W2MoSi6 (space group Fmmm), neutral Si-on-W antisite, 27-atom cell, from the pure elements / PBE (remark: doubtful: it includes the strain energy of another functional's geometry) / E_f 4.59 eV
ordered Sc0.75Al0.25N (space group I4/mmm), carbon dopant on a nitrogen site (next to 1 Al and 5 Sc), 1 out of 16 / PBEsol (remark: doubtful) / net spin magnetization integrated over the cell 0.430 μ_B / largest local spin magnetic moment μ_spin 0.135 μ_B